{"formula": "the reaction HCOOH* → CHOH* + O* on Ru(0001) precovered with 1.3 cod per nm²", "case": "1.59 nm² cell, cod: 1,5-cyclooctadiene", "xc": "RPBE//rev-vdW-DF2", "remark": "any barrier to entering the layer is left out", "transition-state energy relative to the gas-phase reactant [eV]": 0.83}
{"formula": "Ga-Zn-O in the amorphous phase (Ga:Zn at. ratio 1:5)", "case": "O atom (bonded to 2 Ga and 1 Zn; 2.56 Å from the defect) at an O vacancy (charge 0; the missing O was bonded to 1 Ga and 3 Zn; nearest metals Ga at 1.6 Å, Zn at 1.7 Å, Zn at 2.6 Å, Zn at 2.8 Å and Ga at 3.2 Å)", "xc": "r²SCAN", "remark": "not checked against measurements; a learned potential made the glass; with the core hole its sign may differ", "O 1s binding energy shift in the initial-state approximation, relative to the O mean in the pristine film [eV]": -0.15, "initial-state chemical shift of the O 1s XPS binding energy from the same atom's defect-free value [eV]": -0.04}
{"formula": "dissociation of adsorbed Ta(CH3)2(NH)Cl2 to adsorbed Ta(CH3)(NH)Cl2 and CH3 on N-terminated ε-TaN(10-11)", "xc": "optB88-vdW//rev-vdW-DF2", "remark": "the same calculation in rev-vdW-DF2 missed its lab check", "barrier height from the adsorbed reactant to the transition state [eV]": 0.72}
{"formula": "amorphous SiO2 with 4.1 OH per nm²", "case": "band of the O-H stretch of OH bonded to Hf (the lower in wavenumber of 2 such; one mode per cell) at the reacting site before the step O-H* + O-Hf(OH)3* → (O)2Hf(OH)2* + H2O (earlier: HfCl4 binds at O-H and loses Cl as HCl, then H2O replaces the grafted group's Cl with OH, releasing HCl (three times)), 1.5 nm² cell", "xc": "r2SCAN+rVV10", "remark": "not checked against measurements; one small patch, and a learned potential made the glass", "IIR per cell (E ⊥ surface) [km/mol]": 29}
{"formula": "monoclinic HfO2", "sg": "P21/c, #14", "case": "barium–vacancy defect pair (Ba_{Hf}–V_{O}), charge +1, spin 1/2, on the O site with 3 Hf at a mean 2.08 Å, about C1 symmetry, nucleus: Hf with 7 O at 2.05 to 2.26 Å, 2.25 Å from the atom with the most spin", "xc": "r2SCAN on HSE06 geometries", "remark": "this charge is never the stable one", "integrated spin magnetization in the atom's Voronoi volume [electrons]": -0.007}
{"formula": "2H-AlN", "case": "zirconium–vacancy defect pair (Zr_{Al}–V_{Al}), charge +1, spin 3/2, about Cs symmetry, nucleus: Al with 4 N at 1.87 to 1.88 Å, 1.88 Å from the atom with the most spin, mean of 2 alike", "xc": "DD-PBE0 on HSE06 geometries", "remark": "the ground state is unsure; the isotropic part lacks core polarization", "²⁷Al isotropic hyperfine coupling constant [MHz]": -9.66, "b(²⁷Al) = (A∥ − A_iso)/2 [MHz]": 0.36}
{"formula": "beta-Ga2O3", "case": "aluminum dopant on a gallium site (Al_{Ga}), charge 0, at a 6-fold site of Ga, Cs symmetry", "xc": "r²SCAN", "interatomic distance d_Al–O from the defect Al, averaged over 4 adjacent O atoms [angstrom]": 1.900, "total spin magnetic moment [μB]": 0}
{"formula": "initially unpassivated palladium (111) surface with oxygen adsorbed to an areal density of 15.3 atoms/nm²", "case": "0.79 nm² cell", "xc": "rev-vdW-DF2//r2SCAN+rVV10", "remark": "a rebuilt layer, which a real surface needn't reach; its electronic state is in doubt; r2SCAN+rVV10 missed its lab check on level shifts; r2SCAN+rVV10's magnetism here may be an artefact", "Φ [eV]": 6.56, "change in work function from the unmodified surface [eV]": 1.06}
{"formula": "Pca2₁ ZrO2 with 6.25% Sn on the cation sites", "case": "(001) film at 0% biaxial strain, one quasi-random Zr30Sn2O64 cell, single domain, axis 1 the long one and 3 along the polarization as counted from fluorite", "xc": "r2SCAN+rVV10", "remark": "not checked against measurements", "elastic modulus C11 [GPa]": 332, "elastic modulus C22 [GPa]": 379, "elastic modulus C33 [GPa]": 366, "elastic modulus C23 [GPa]": 118, "elastic modulus C13 [GPa]": 87, "elastic modulus C12 [GPa]": 127}
{"formula": "wurtzite ZnO with Na on 16.7% of the cation sites and B on 16.7% of the cation sites", "case": "stress-free, one quasi-random Zn32Na8B8O48 cell, single domain", "xc": "r2SCAN+rVV10", "remark": "not checked against measurements", "e33 [C/m²]": 1.33, "e31 [C/m²]": -0.25, "e15 [C/m²]": -0.35, "e31,f [C/m²]": -0.90}
{"formula": "Ga-Zn-O in the amorphous phase (Ga:Zn at. ratio 1:1)", "case": "O atom (bonded to 2 Ga and 2 Zn; 3.35 Å from the defect) at interstitial H (charge +1; as a hydroxyl; nearest metals Ga at 2.4 Å, Zn at 2.4 Å, Ga at 2.7 Å, Ga at 2.7 Å and Zn at 2.9 Å)", "xc": "LAK on r2SCAN geometries", "remark": "such values missed their lab check; a learned potential made the glass; includes a lasting rearrangement of the glass", "oxygen-17 quadrupolar coupling C_Q [MHz]": 3.86}
{"formula": "Ga-Zn-O in the amorphous phase (Ga:Zn at. ratio 5:1)", "case": "O atom (bonded to 2 Ga and 1 Zn; 3.18 Å from the defect) at an O vacancy holding one H (charge +1; as H on metal; the missing O was bonded to 3 Ga; nearest metals Ga at 1.6 Å, Ga at 1.9 Å, Ga at 3.0 Å, Ga at 3.2 Å and Ga at 3.6 Å)", "xc": "LAK on r2SCAN geometries", "remark": "such values missed their lab check; a learned potential made the glass; includes a lasting rearrangement of the glass; the sign means little, as η is near 1", "oxygen-17 quadrupolar coupling C_Q [MHz]": 5.25}
{"formula": "22.4 O/nm² adsorbed on the initially bare 4H-SiC (11-20) surface", "case": "removal of one surface atom as Si(g), 1.07 nm² cell", "xc": "r2SCAN+rVV10", "remark": "not checked against measurements; a lower structure may exist; a rebuilt layer, which a real surface needn't reach; an upper bound", "removal energy of the most easily removed site found, with surface species providing any ligands [eV]": 10.70}
{"formula": "anatase TiO2 (I41/amd) doped with H on 0.781% of the O sites (4.6×10²⁰ cm⁻³)", "case": "periodic array of neutral dopants, at the undoped r2SCAN lattice, no spin-orbit coupling", "xc": "TASK on r2SCAN geometries", "remark": "the same calculation in HSE06 missed its lab check", "calculated ΔEg on doping (host-like band edges) [eV]": 0.052}
{"formula": "pristine Ir(111)", "case": "N atom (in C2H6N; bonded to 2 C, and to Ir of the surface) of reacted ZrCp(NMe2)3 (split into C9H17N2Zr (on Ir) and C2H6N (on Ir)), coverage 0.98 per nm²", "xc": "RPBE ΔSCF on r2SCAN+rVV10 geometries", "remark": "not checked against measurements; other products may be lower", "core-level N 1s binding-energy shift (relative to N bonded to 2 C and Zr in gaseous ZrCp(NMe2)3, a mean over 3 such atoms, after adding the adsorbate-free surface's work function) [eV]": 0.21}
{"formula": "aqueous conversion of [Ba(NO3)(OH)(H2O)7] (roughly tricapped trigonal prismatic, singlet, ligand bound by 1 O) to [Ba(NO3)(OH)(H2O)6] (dodecahedral, singlet, ligand bound by 1 O)", "case": "balanced by liquid water; ligand, in any protonation state: nitrate", "xc": "r2SCAN-D4/SMD//B3LYP-D4 with no outer waters", "remark": "not checked against measurements", "standard Gibbs energy change at 25 °C [kJ/mol]": 2.1}
{"formula": "triclinic ordered GeSe0.75S0.25", "sg": "P-1, #2", "case": "vanadium dopant on a germanium site, an ordered alloy, on the 2i site with 1 S + 2 Se neighbours at a mean 2.53 Å", "xc": "HSE", "d_min(V–S), q = 0 [angstrom]": 2.48, "off-center distance of the V dopant, charge state 0 [angstrom]": 0.71}
{"formula": "third transition state in the aqueous cleavage of the Si-C bond of SiF3-CH2Cl (a cluster model of a low-k film, as made or after a plasma) by OH⁻", "case": "3 further explicit waters, etchant at 1 mol/L, associative path; at this point: Si-C breaks and H transfer", "xc": "B3LYP-D4/C-PCM", "distance between the central Si and the leaving C [angstrom]": 2.424, "magnitude of the imaginary frequency ν‡ [cm⁻¹]": 1119}
{"formula": "cubic Cu", "sg": "Fm-3m, #225", "case": "random distribution of Ir on the Cu sublattice, 2.9 per 100 lattice sites, atoms at rest, averaged over directions", "xc": "r2SCAN + Kubo-Greenwood on PBEsol geometries", "residual resistivity ρ0 [μΩ·cm]": 13.8, "specific residual resistivity of the defects ρ0/c [μΩ cm per % of sites]": 4.8}
{"formula": "glassy As2Se3", "case": "reaction As-As + HCl → As-Cl + H-As of one molecule with one As-As bond, at one 2.5 Å bond picked as typical, with the attacked As bonded to 2 Se and 1 As, and the leaving As to 2 Se and 1 As at angles of 89° and 101° to the bond", "xc": "rev-vdW-DF2 on r2SCAN+rVV10 geometries", "remark": "barely checked against measurements; a learned potential made the glass; probably about 0.2 eV too low, to judge by coupled cluster on molecules; the highest of 2 saddles", "ETS (vs. free gas + empty glass) [eV]": 0.81, "barrier height from the molecule's lowest-energy configuration adjacent to the bond [eV]": 0.66}
{"formula": "aqueous cleavage of the Si-H bond in Si(SiH3)F2-H (Si cluster model) by HF with H3O⁺", "case": "3 further explicit waters, etchant at 1 mol/L, its parts already together, associative path", "xc": "LC-ωPBE-D3(BJ)/SMD//B3LYP-D4", "remark": "this method missed its lab check", "overall free-energy barrier ΔG‡ (25 °C, largest climb from the reactants or any earlier minimum) [kJ/mol]": 73.4, "log10 k (Eyring, per bond, k in s⁻¹, 25 °C, 1 M preassociated etchant)": -0.1}
{"formula": "hydroxylated w-ZnO(0001) with a bridging OH coverage of 5.6 nm⁻²", "case": "Cl atom (bonded to Cl, and to O of the surface) of intact adsorbed Cl2, coverage 0.92 per nm²", "xc": "r2SCAN ΔSCF on r2SCAN+rVV10 geometries", "remark": "its lab check passed, but had no case like this; the slab has an unscreened polarization field; partly dissociated, with a bond stretched by over 18%; the slab's own field lowers the top's lines by roughly 0.2 eV against the substrate's; at best metastable, as a reacted form is lower; a bond of the surface opens; less sure, as electrons probably drifted into a level that the hole pulls down", "Cl 2p3/2 BE (vs. E_vac of the adsorbate-free surface, one-point calibration to experiment) [eV]": 203.59}
{"formula": "Ni(dmap)2 adsorbed on Ni/Si-terminated NiSi(111) precovered with 10.4 O per nm²", "case": "1.54 nm² cell, dmap: 1-dimethylamino-2-propoxide", "xc": "optB88-vdW//rev-vdW-DF2", "remark": "the same calculation in rev-vdW-DF2 missed its lab check on clean surfaces; the surface itself rearranges; the layer rearranges into a lower form than its reference; an adsorbed state may be short-lived; the layer has a lower arrangement that the search missed; may include a further rebuilding of the surface; the clean surface was searched harder than the layer; it binds differently on the clean surface", "change in E_ads with respect to the pristine surface (positive = less strongly bound) [eV]": 1.21}
{"formula": "ordered Hf0.5Zr0.5O2", "sg": "Pc, #7", "case": "yttrium–hydrogen defect pair (Y_{Zr}–H_{i}), polar orthorhombic phase, Hf and Zr in alternate (001) planes, charge -1, spin 1/2, about C1 symmetry, nucleus: Zr with 7 O at 2.11 to 2.28 Å and 1 H at 2.50 Å, with the most spin", "xc": "PBEsol on HSE06 geometries", "remark": "this charge is never the stable one", "integrated spin magnetization in the atom's Voronoi volume [electrons]": 0.289}